DFT results

formula & system & theory & remark & result \\
\hline
wurtzite CdSe, space group P6₃mc (No. 186), doped with Br at 1.39% of the Se sites (2.4×10^20 cm^-3) & neutral dopants in a periodic supercell, lattice constants fixed at the undoped r2SCAN+rVV10 values, without SOC & r²SCAN & not checked against measurements & v$_{doped}$/v$_{undoped}$ (band velocity at the Fermi surface, supercell folding corrected) 0.99; Bloch spectral weight of the unfolded band at the Fermi level E$_{F}$ 99 %; proportion of the band's wavefunction weight on Br sites at E = E$_{F}$ 0.6 %; replaced-atom character of the undoped band at the Fermi surface 0.7 % \\
α-Ga$_{2}$O$_{3}$:H (R-3c) with 1.04% of O replaced by H (6.5 × 10^20 cm^-3) & periodically repeated neutral dopants, lattice constants fixed at the undoped r2SCAN values, no SOC & TASK on r2SCAN geometries & not checked against measurements & v$_{doped}$/v$_{undoped}$ (band velocity at the Fermi surface, supercell folding corrected) 0.86; Bloch spectral weight of the unfolded band at the Fermi level E$_{F}$ 85 %; proportion of the band's wavefunction weight on H sites at E = E$_{F}$ 0.4 %; replaced-atom character of the undoped band at the Fermi surface 0.5 % \\
ZnO (P63mc) at a doping level of 1.2×10²¹ cm⁻³ (2.78% substitution of Zn by As) & neutral dopant superlattice, lattice fixed at the undoped r2SCAN value, C$_{s}$ site, without SOC & TASK on r2SCAN geometries & not checked against measurements; another form is close in energy, and other methods may prefer it & v$_{doped}$/v$_{undoped}$ (band velocity at the Fermi surface, supercell folding corrected) 0.92; Bloch spectral weight of the unfolded band at the Fermi level E$_{F}$ 90 %; proportion of the band's wavefunction weight on As sites at E = E$_{F}$ 2.2 %; replaced-atom character of the undoped band at the Fermi surface 1.2 % \\
2H-MoSe$_{2}$:Ge (P63/mmc, [Ge] = 6.7×10²⁰ cm⁻³, 2.08% of Se sites) & bulk layered host at its undoped r2SCAN+rVV10 lattice constants, regularly spaced neutral dopants, without spin-orbit effects & TASK on r2SCAN+rVV10 geometries & not checked against measurements & unfolded valence-band group velocity relative to the undoped host at the one-hole-per-dopant Fermi level 0.78; spectral weight retained by the unfolded valence band at the level one hole per dopant would reach 68 %; Ge site projection of the valence band at the Fermi level of one hole per dopant 2.3 %; replaced-atom fraction of the undoped host valence band at the level that one hole per dopant would reach 0.5 % \\
cadmium-doped 4H-SiC (P6_3mc) containing 1.3×10²¹ cm⁻³ of substitutional Cd_C (2.78% of that sublattice) & neutral impurity under periodic boundary conditions, hexagonal-layer site surrounded by 4 Si, site-symmetry group 3m, cell held at the undoped r2SCAN lattice, without spin-orbit coupling & r²SCAN & not checked against measurements; another form is close in energy, and other methods may prefer it & unfolded valence-band group velocity relative to the undoped host at the one-hole-per-dopant Fermi level 0.91; spectral weight retained by the unfolded valence band at the level one hole per dopant would reach 77 %; Cd site projection of the valence band at the Fermi level of one hole per dopant 0.3 %; replaced-atom fraction of the undoped host valence band at the level that one hole per dopant would reach 2.1 % \\
GaP (F-43m) with Si on 1.56% of the Ga sites (3.9×10²⁰ cm⁻³) & periodic array of neutral dopants, at the undoped r2SCAN lattice, no spin-orbit coupling & LAK on r2SCAN geometries & not checked against measurements & v$_{doped}$/v$_{undoped}$ (band velocity at the Fermi surface, supercell folding corrected) 0.94; Bloch spectral weight of the unfolded band at the Fermi level E$_{F}$ 81 %; proportion of the band's wavefunction weight on Si sites at E = E$_{F}$ 4.7 %; replaced-atom character of the undoped band at the Fermi surface 1.0 % \\
1.4×10²¹ cm⁻³ Si-doped GaAlAs$_{2}$ (P-4m2 host, As-site dopant fraction 6.25%) & chemically ordered alloy, periodic neutral impurities, r2SCAN lattice of the undoped host, spin-orbit coupling neglected & TASK on r2SCAN geometries & not checked against measurements & v$_{doped}$/v$_{undoped}$ (band velocity at the Fermi surface, supercell folding corrected) 1.02; Bloch spectral weight of the unfolded band at the Fermi level E$_{F}$ 71 %; proportion of the band's wavefunction weight on Si sites at E = E$_{F}$ 12 %; replaced-atom character of the undoped band at the Fermi surface 4.9 % \\
Zr-substituted Zn$_{2}$SnO$_{4}$ (P$_{4122}$) (3.12% Zn-site substitution, [Zr] = 7.7×10²⁰ cm⁻³) & periodically repeated neutral dopants, site with 6 O neighbors and point symmetry 2, r2SCAN lattice constants of the pristine host, no SOC & r²SCAN & not checked against measurements; another form is close in energy, and other methods may prefer it & v$_{doped}$/v$_{undoped}$ (band velocity at the Fermi surface, supercell folding corrected) 0.98; Bloch spectral weight of the unfolded band at the Fermi level E$_{F}$ 98 %; proportion of the band's wavefunction weight on Zr sites at E = E$_{F}$ 0.5 %; replaced-atom character of the undoped band at the Fermi surface 0.5 % \\
P-4m2 InAlP$_{2}$ doped with 1.4×10^21 cm^-3 Te on P sites (6.25% substitution) & chemically ordered alloy, periodic neutral impurities, r2SCAN lattice of the undoped host, spin-orbit coupling neglected & HSE06 on r2SCAN geometries & not checked against measurements & v$_{doped}$/v$_{undoped}$ (band velocity at the Fermi surface, supercell folding corrected) 1.07; Bloch spectral weight of the unfolded band at the Fermi level E$_{F}$ 90 %; proportion of the band's wavefunction weight on Te sites at E = E$_{F}$ 3.5 %; replaced-atom character of the undoped band at the Fermi surface 2.2 % \\
InAlP2 (P-4m2) with Si on 12.5% of the In sites (1.4×10²¹ cm⁻³) & ordered alloy, periodic array of neutral dopants, at the undoped r2SCAN lattice, no spin-orbit coupling & r²SCAN & not checked against measurements & v$_{doped}$/v$_{undoped}$ (band velocity at the Fermi surface, supercell folding corrected) 0.99; Bloch spectral weight of the unfolded band at the Fermi level E$_{F}$ 84 %; proportion of the band's wavefunction weight on Si sites at E = E$_{F}$ 8.2 %; replaced-atom character of the undoped band at the Fermi surface 5.8 % \\
Sb-doped CdTe (F-43m, 4.5×10²⁰ cm⁻³, 3.12% of Te sites substituted) & neutral dopants in a periodic supercell, lattice constants fixed at the undoped r2SCAN+rVV10 values, without SOC & TASK on r2SCAN geometries & not checked against measurements; the mass is rough, as the band is strongly mixed & v$_{doped}$/v$_{undoped}$ (band velocity at the Fermi surface, supercell folding corrected) 0.98 \\
Zr-doped InAs (F-43m, 5.6×10²⁰ cm⁻³, 3.12% of In sites substituted) & periodic array of neutral dopants, at the undoped r2SCAN+rVV10 lattice, site symmetry 222, no spin-orbit coupling & TASK on r2SCAN geometries & not checked against measurements; another form is close in energy, and other methods may prefer it; the band is ill-defined at some k-points; dopant states pin the Fermi level, so the carrier count is an estimate & v$_{doped}$/v$_{undoped}$ (conduction band velocity, supercell folding corrected, at the filling level for one electron per dopant) 0.88 \\
heavily doped Si (Fd-3m) with In substituting for 0.781% of the host atoms (3.9×10²⁰ cm⁻³) & periodically repeated neutral dopants, lattice constants fixed at the undoped r2SCAN values, no SOC & LAK on r2SCAN geometries & not checked against measurements; the mass is rough, as the band is strongly mixed & v$_{doped}$/v$_{undoped}$ (band velocity at the Fermi surface, supercell folding corrected) 0.85 \\
2H-MoSe2 (P63/mmc) with S on 6.25% of the Se sites (2.0×10²¹ cm⁻³) & bulk layered crystal, periodic array of neutral dopants, at the undoped r2SCAN+rVV10 lattice, no spin-orbit coupling & r2SCAN on r2SCAN+rVV10 geometries & not checked against measurements & v$_{doped}$/v$_{undoped}$ (conduction band velocity, supercell folding corrected, at the filling level for one electron per dopant) 0.99; spectral weight retained by the unfolded CB at the energy that one electron per dopant would fill it to 98 %; S character of the CB (at E$_{F}$ for 1 e⁻ per dopant) 1.3 %; projected weight of the undoped conduction band on the atom to be replaced, at the level one electron per dopant would reach 1.0 % \\